{"compound": "MgSbSe2I", "space_group": "C2/m", "method": "DFT (PBEsol)", "mean atomic volume [Å^3/atom]": 26.8}
{"compound": "CdPd7Gd6", "space_group": "R-3", "method": "PBE+U", "mean atomic volume [Å^3/atom]": 22.1}
{"compound": "GaScRbF7", "space_group": "Amm2", "system": "under uniaxial strain of -1.2% in the [001] direction", "method": "HSE06 hybrid DFT", "mean atomic volume [Å^3/atom]": 13.6}
{"compound": "FeMnGe", "space_group": "P6_3/mmc", "method": "OFR2", "mean atomic volume [Å^3/atom]": 11.9}
{"compound": "W3MoS8", "space_group": "Imm2", "system": "at 2 GPa", "method": "rev-vdW-DF2", "mean atomic volume [Å^3/atom]": 17.3}
{"compound": "W5Mo4", "space_group": "C2/m", "method": "r2SCAN meta-GGA", "mean atomic volume [Å^3/atom]": 15.9}
{"compound": "Al4Ta3", "space_group": "Immm", "method": "r2SCAN meta-GGA", "mean atomic volume [Å^3/atom]": 16.3}
{"compound": "NbBi3O7", "space_group": "C222_1", "system": "under biaxial strain of +2.4% in the (010) plane", "method": "DFT (PBEsol)", "mean atomic volume [Å^3/atom]": 15.1}